{"formula": "Re(0001) [P6_3/mmc]/GeO2(10-10) [P3_121], fit 2", "xc": "r2SCAN+rVV10 with HSE06 band edges", "remark": "this method failed a lab check: a barrier's change between two metals on one substrate", "hole barrier [eV]": 4.14}
{"formula": "ThOS(001) [P4/nmm]/CaS(100) [Fm-3m] heterojunction, fit 2", "xc": "r2SCAN+rVV10 with HSE06 band edges", "valence offset (film less substrate) [eV]": -1.25, "conduction offset (film less substrate) [eV]": -2.80}
{"formula": "BaSiF6(11-20) [R-3m]/InSe(0001) [R3m] heterojunction", "xc": "r2SCAN+rVV10 with HSE06 band edges", "valence offset (film less substrate) [eV]": -4.64, "conduction offset (film less substrate) [eV]": 4.55}
{"formula": "CaTiO3(001) [Pnma]/CaF2(110) [Fm-3m] interface", "xc": "r2SCAN+rVV10", "work of separation [J/m²]": 1.03, "shortest distance across [Å]": 2.26, "interface dipole [eV]": 0.703}
{"formula": "LaRhO3(001) [Pnma]/BaSnO3(110) [Pm-3m] interface", "xc": "r2SCAN+rVV10", "work of separation [J/m²]": 3.15, "shortest distance across [Å]": 2.05, "interface dipole [eV]": -0.354}
{"formula": "ScOBr/ZrNI van der Waals heterostructure", "xc": "HSE06 with r2SCAN's spin-orbit shift", "theoretical lower sheet's gap [eV]": 1.17, "theoretical upper sheet's gap [eV]": 4.83}
{"formula": "Sr2ZnN2(001) [I4/mmm]/SnO(001) [P4/nmm] interface", "xc": "r2SCAN+rVV10", "work of separation [J/m²]": 0.492, "shortest distance across [Å]": 3.63, "interface dipole [eV]": -2.25}
{"formula": "C(0001) [P6_3/mmc]/Si2N2O(010) [Cmc2_1]", "xc": "r2SCAN+rVV10 with HSE06 band edges", "remark": "this method failed a lab check: a barrier's change between two metals on one substrate", "electron barrier [eV]": 3.56, "hole barrier [eV]": 3.09}
{"formula": "ZrS(001) [P4/nmm]/LiCl(100) [Fm-3m] interface", "xc": "r2SCAN+rVV10", "remark": "this method failed a lab check: work of separation", "work of separation [J/m²]": 0.704}
{"formula": "LaN(100) [Fm-3m]/InP(100) [F-43m] heterojunction", "xc": "r2SCAN+rVV10 with HSE06 band edges", "valence offset (film less substrate) [eV]": 0.0892, "conduction offset (film less substrate) [eV]": -0.651}
{"formula": "PtSe2(0001) [P-3m1]/Ta2O5(110) [C2/c] interface, fit 2", "xc": "r2SCAN+rVV10", "remark": "this method failed a lab check: work of separation", "work of separation [J/m²]": 0.497}
{"formula": "KF(100) [Fm-3m]/ZrO2(100) [Pca2_1] heterojunction", "xc": "r2SCAN+rVV10 with HSE06 band edges", "valence offset (film less substrate) [eV]": -1.91, "conduction offset (film less substrate) [eV]": 0.993}